[DFT (PBEsol)] Lu2RhIr (Fm-3m): ρ(300 K) = 4.8 μΩ-cm